First-principles data

Crystal  Symmetry  System  Theory  Formation energy of the defect with the Fermi level at mid-gap, under growth conditions that favour it [eV]
orthorhombic ZrO2  Pca2_1, No. 29  antimony substituting for zirconium  the study of a defect (r2SCAN, against HSE06's band edges)  0.54